rubidium bisulfide (P2$_{1}$/m) (with the lattice vectors of CsHS) was studied in r2SCAN, where its static dielectric constant equals 8.5. Within r2SCAN, silicon mononitride (Pnnm) is found to have a static dielectric constant of 7.8. Within r2SCAN, Ba2BiTaO6 (R-3) (at 5 GPa) is found to have a static dielectric constant of 63.6. Ga$_{4}$Al$_{2}$As$_{5}$P (Cm) was studied in r2SCAN, where its static dielectric constant equals 11.7. Within PBEsol, Ba$_{2}$Sn$_{3}$O$_{8}$ (C2/m) is found to have a static dielectric constant of 10.5. Within r2SCAN, Mg2In2O5 (R3m) is found to have a static dielectric constant of 12.7. BaCu$_{2}$Te$_{2}$ (P$\bar{3}$m1) was studied in PBEsol (remark: doubtful), where its static dielectric constant equals 17.7. BaAlGaTe$_{4}$ (P$\bar{4}$2m) was studied in LDA (remark: doubtful), where its static dielectric constant equals 11.8.